DFT results

Formula	Symmetry	Functional	Remark	Second-order elastic constant C11 [GPa]	Second-order elastic constant C12 [GPa]	Second-order elastic constant C13 [GPa]	Second-order elastic constant C33 [GPa]	Second-order elastic constant C44 [GPa]
AlAg2La3	P-3m1, No. 164	PET-OMAD-S (machine-learned potential)	-	63.49	58.56	36.76	83.19	3.43
Pt4SiP	R-3m	HSE	doubtful: the cell is unstable against strain in DFT	161.1	332.7	190.4	299.4	-207.2
Co5MoTi4	P4/mmm, No. 123	SevenNet-0 (machine-learned potential)	-	158.4	158.9	163.3	189.8	-82.02
In3Cu2	P-3m1, No. 164	PET-OMAD-S (machine-learned potential)	-	84.84	72.82	57.67	98.20	11.28